First-principles data

Within RPBE ΔSCF on r2SCAN+rVV10 geometries, a Cl atom (bonded to 3 Co of the surface) of the adsorbed product of the step SiCl4 → SiCl3* + Cl* on bare Co(0001) (coverage 1.19 per nm²) (remark: not checked against measurements; the product may have lower forms) is found to have a BE(Cl 2p3/2) + Φ(adsorbate-free surface) − BE(Cl 2p3/2, Cl bonded to Si in SiCl4 gas) of -3.18 eV.
A Ga atom (with a share of the trapped electrons; neighbours O at 1.80, 1.85 and 1.86 Å; nearest metal In at 2.63 Å; 3.66 Å from the defect) at interstitial H (charge -1; as a hydroxyl; nearest metals In at 2.6 Å, In at 2.6 Å, In at 2.6 Å, Ga at 2.8 Å and In at 2.9 Å) in indium gallium oxide (amorphous, 2 In per 1 Ga) was studied in r2SCAN meta-GGA (remark: a learned potential made the glass; it may ionize in a larger cell; metals trap two of the electrons, and in HSE06 such forms are almost never as stable as charge +1), where its n_s(defect) − n_s(no defect) within the same atom's sphere equals 0.05.
cubic diamond (Fd-3m) with 3.12% substitution of C by Sb (dopant density 5.5×10²¹ cm⁻³) (periodic array of neutral dopants, at the undoped r2SCAN lattice, no spin-orbit coupling) was studied in LAK on r2SCAN geometries (remark: not checked against measurements), where its Fermi level relative to the conduction band minimum in the rigid-band model of the undoped host with the same number of electrons equals 0.633 eV and its rigid-band density of states at the Fermi level of the undoped host at the same electron concentration equals 1.5e+22 per eV per cm³.
As on O's site in B-Ta2O5 (C2/c) (on the 8f site with 2 Ta neighbours at a mean 1.92 Å) was studied in r2SCAN meta-GGA, where its nearest-neighbor As-O distance (charge state +7) equals 1.79 Å and its magnitude of the As displacement from its lattice site for defect charge +7 equals 2.11 Å.